Calculated properties

Q: What does the bands' velocities (r2SCAN, with PBEsol's spin-orbit correction) give for Ga2PdLu [No. 63]?
A: The r2SCAN plasma energy including any spin-orbit correction is 4.67 eV.

Q: What does the bands' velocities (r2SCAN, with PBEsol's spin-orbit correction) give for Th2Ge3Sb [No. 65]?
A: The r2SCAN plasma energy including any spin-orbit correction is 3.77 eV.

Q: What does the bands' velocities (r2SCAN, with PBEsol's spin-orbit correction) give for Pd12HfLa3 [No. 123]?
A: The r2SCAN plasma energy including any spin-orbit correction is 3.71 eV.

Task: estimate the the bands' velocities (r2SCAN, with PBEsol's spin-orbit correction) result for Zr5CSb3 [No. 193].
Answer: r2SCAN plasma energy including any spin-orbit correction 2.04 eV

Q: What does the bands' velocities (r2SCAN, with PBEsol's spin-orbit correction) give for Sc3AsTe2 [R-3m] (spin-orbit: if heavy)?
A: The r2SCAN plasma energy including any spin-orbit correction is 3.30 eV.

Task: estimate the the bands' velocities (r2SCAN, with PBEsol's spin-orbit correction) result for Ba2Au3Zn [Imm2] (spin-orbit: if heavy).
Answer: r2SCAN plasma energy including any spin-orbit correction 3.95 eV

Task: estimate the the bands' velocities (r2SCAN, with PBEsol's spin-orbit correction) result for Sn2CuNa [No. 63].
Answer: r2SCAN plasma energy including any spin-orbit correction 4.75 eV

Q: What does the bands' velocities (r2SCAN, with PBEsol's spin-orbit correction) give for Zr2HfC3 [No. 164]?
A: The r2SCAN plasma energy including any spin-orbit correction is 3.24 eV.

Q: What does the bands' velocities (r2SCAN, with PBEsol's spin-orbit correction) give for Sr2Pt3ZnSi4 [P-4m2]?
A: The r2SCAN plasma energy including any spin-orbit correction is 4.74 eV.

Task: estimate the the bands' velocities (r2SCAN, with PBEsol's spin-orbit correction) result for ReTa2 [No. 164].
Answer: r2SCAN plasma energy including any spin-orbit correction 6.27 eV

Task: estimate the the bands' velocities (r2SCAN, with PBEsol's spin-orbit correction) result for Au3YCa2 [No. 65].
Answer: r2SCAN plasma energy including any spin-orbit correction 4.83 eV

Q: What does the bands' velocities (r2SCAN, with PBEsol's spin-orbit correction) give for SnInSb [No. 156]?
A: The r2SCAN plasma energy including any spin-orbit correction is 5.91 eV.

Q: What does the bands' velocities (r2SCAN, with PBEsol's spin-orbit correction) give for Sc3Hf2N4 [C2/m]?
A: The r2SCAN plasma energy including any spin-orbit correction is 2.90 eV.

Q: What does the bands' velocities (r2SCAN, with PBEsol's spin-orbit correction) give for Li2AuGa [F-43m]?
A: The r2SCAN plasma energy including any spin-orbit correction is 7.67 eV.

Task: estimate the the bands' velocities (r2SCAN, with PBEsol's spin-orbit correction) result for BiAuNa [No. 216].
Answer: r2SCAN plasma energy including any spin-orbit correction 4.18 eV

Task: estimate the the bands' velocities (r2SCAN, with PBEsol's spin-orbit correction) result for La3BiO [Pm-3m].
Answer: r2SCAN plasma energy including any spin-orbit correction 5.01 eV